Computed values

compound	space group	case	functional	work function φ [eV]
TiNbO4 (100) surface	Cmmm	9.9 Å slab	DFT-r2SCAN	4.74